DFT results

PBEsol ΔSCF on r2SCAN+rVV10 geometries gives a C atom (bonded to 3 H and C; C-C 1.47 Å) of intact adsorbed acetone on dried amorphous SiO2, with strained, exposed Si and 1.4 free OH per nm² (coverage 0.69 per nm²) (remark: not checked against measurements; one small patch, and a learned potential made the glass; the surface is metastable, as it has a lower form; at best metastable, as a reacted form is lower) a core-level C 1s binding-energy shift (relative to C bonded to 3 H and C in gaseous acetone) of 0.60 eV.
PBEsol ΔSCF on r2SCAN+rVV10 geometries gives a C atom (in C3H6O2; bonded to 2 O and C, and to Si of the surface) of reacted EtCOOH (inserted into a surface Si-Si bond) on dimerized Si(100) (2×1) fully covered by OH/H pairs, one per dimer, with the OH groups in line along one side of the row (adsorbed at a surface density of 0.85 × 10¹⁴ per cm²) (remark: not checked against measurements; other products may be lower) a core-level C 1s binding-energy shift (relative to C bonded to 2 O and C in gaseous EtCOOH) of -3.14 eV.
r2SCAN ΔSCF on r2SCAN+rVV10 geometries gives a C atom (in C2H6GaO; bonded to 3 H and C) of the adsorbed product of the step O-GaEt2* + H2O → O-GaEt(OH)* + C2H6 (earlier: GaEt3 binds at O-H and loses Et as C2H6) on hydroxylated w-ZnO(0001) with a bridging OH coverage of 5.6 nm⁻² (adsorbed at a surface density of 0.92 × 10¹⁴ per cm²) (remark: not checked against measurements; the slab has an unscreened polarization field; the product may have lower forms) a C 1s XPS chemical shift vs. C bonded to 3 H and one C in gaseous TEGa of -1.79 eV, an initial-state part of the C 1s shift (relative to C bonded to 3 H and C in gaseous GaEt3) of -0.93 eV and a final-state (screening) part of the C 1s shift (relative to C bonded to 3 H and C in gaseous GaEt3) of -0.86 eV.
r2SCAN ΔSCF on r2SCAN+rVV10 geometries predicts that a C atom (in C2H5Al; bonded to 3 H and C) of the adsorbed product of the step O-H* + O-AlEt2* → (O)2AlEt* + C2H6 (earlier: AlEt3 monomer binds at O-H and loses Et as C2H6) on hydroxylated alpha-phase Al2O3 (0001) with 15.3 × 10¹⁴ bridging OH groups per cm² (adsorbed at a surface density of 0.73 × 10¹⁴ per cm²) (remark: not checked against measurements; the product may have lower forms) has a C 1s chemical shift ΔE_b against C with 3 H and one C as neighbours in a free triethylaluminium (TEAl) molecule of -1.07 eV, an initial-state part of the C 1s shift (relative to C bonded to 3 H and C in gaseous AlEt3) of -0.41 eV and a final-state (screening) part of the C 1s shift (relative to C bonded to 3 H and C in gaseous AlEt3) of -0.66 eV.